Calculated properties

Hf3O8Zr (Pm) by B3LYP → calculated bandgap 5.2 eV
C4H4N8O2 (P21/c), uniaxial [001] strain of +2.4% by HSE06+D3 → calculated bandgap 3.5 eV
AuW2 (I4/mmm) by DFT (PBEsol) → calculated bandgap 0.0 eV
B2 InRh, +1% (110) biaxial strain, out-of-plane dimension fixed by DFT (PBEsol) → calculated bandgap 0.0 eV